Simulation summary

Formula & Space group & Functional & Remark & Bulk modulus [GPa] \\
\hline
trigonal In$_2$PAs & No. 156 & GFN1-xTB (tight binding) & - & 61 \\
tetragonal Pd$_5$Mn$_4$ & No. 139 & PET-OMat-S (machine-learned potential) & not the ground state & 114 \\
monoclinic Ba1 Ca1 O7 V2 & C2 & PBEsol & - & 64 \\
rhombohedral InLi$_2$AgF$_6$ & No. 146 & SevenNet-0 (machine-learned potential) & - & 24 \\